Simulation summary

Compound & Symmetry & Functional & Result \\
\hline
NaAuF4 & P4/mbm & r²SCAN, under hydrostatic pressure & bulk modulus under hydrostatic pressure 37 GPa \\
Mg$_2$RhH$_6$ & Fm$\bar{3}$m & r²SCAN & bulk modulus under hydrostatic pressure 79 GPa; highest vibration at Γ, without the longitudinal shift 1825 cm⁻¹ \\
monoclinic Cs2TeSeS & Cc, No. 9 & r²SCAN+rVV10, under hydrostatic pressure & bulk modulus under hydrostatic pressure 16 GPa \\